First-principles data

compound; system; method; remark; energy difference between the polarities (polarized up minus down) [J/m²]
MFM capacitor at 0 V (ferroelectric: Pca21 Hf₀.₅Zr₀.₅O₂ (111), both electrodes: Rh (111)); 6 cation planes thick, ordered alloy, fcc Rh strained to fit the film, abrupt single-domain model, polarization counted from cubic fluorite, with 1 O added for each outermost cation at its top interface; spin-polarized r²SCAN+rVV10 on geometries relaxed without spin; not checked against measurements; -0.62
MFM capacitor at V = 0 (film: Pca21 ZrO₂ (001), both electrodes: TiN (111) with Ti termination); 8 cation planes thick, rock-salt TiN strained to fit the film, abrupt single-domain model, polarization counted from cubic fluorite, with 1/2 O added for each outermost cation at its top interface; spin-polarized r²SCAN+rVV10 on geometries relaxed without spin; not checked against measurements; -0.08
a shorted capacitor of tetragonal (P4mm) PbZr0.5Ti0.5O3 (001) between Ag(001) electrodes; 16 cation planes thick, ending in (Zr,Ti)O2 below and PbO above, ordered alloy, fcc Ag strained to fit the film, single domain; LDA on r²SCAN+rVV10 geometries; "not checked against measurements; an interface reacted"; -0.94
MFM capacitor at V = 0 (film: Pca21 Hf₀.₅Zr₀.₅O₂ (001), both electrodes: TiN (111) with Ti termination); 8 cation planes thick, ordered alloy, rock-salt TiN strained to fit the film, abrupt single-domain model, polarization counted from cubic fluorite, with Y in place of all the outermost cations and 1/2 O removed for each outermost cation at its top interface; PBEsol with a finer k-mesh on r²SCAN+rVV10 geometries; not checked against measurements; -0.52